DFT results

NbTiGe in I4/mmm, no. 139 | r2SCAN+rVV10 | electronic density of states near the Fermi level (within about 0.2 eV): 0.576 states/eV per atom
Ti2As in P4/nmm, no. 129, on the lattice of Sc2As | LDA (VWN) | electronic density of states near the Fermi level (within about 0.2 eV): 1.257 states/eV per atom
PtAsS in Pmn21, no. 31 | HSE03+SOC | electronic density of states near the Fermi level (within about 0.2 eV): 0.515 states/eV per atom
ZrGeSb in P4/nmm, no. 129, +2% uniaxial strain along [001] | HISS | electronic density of states near the Fermi level (within about 0.2 eV): 0.273 states/eV per atom | energy relative to the unstrained structure: 5.326 meV/atom | applied uniaxial stress (σ > 0 for tension): 4.159 GPa